r²SCAN+rVV10 predicts that the ligand transfer F* + Ga(NMe2)3 → NMe2* + GaF(NMe2)2, which hands NMe2 to a top Ga atom (originally bonded to 5 F) on fivefold site on the (01-12) surface of GaF3 (cell area 2.01 nm²) (remark: other bonds change too) has a ΔE_ZPE for the reaction, from isolated reactants to isolated products of -0.05 eV.